TlSr2YCu2O7 (space group P4/mmm) by DFT (r2SCAN) → net moment 0.00 μB per atom
LaCeCu2O2Te2 (space group P4mm) by DFT (r2SCAN) → mean electron mass 12.00 electron masses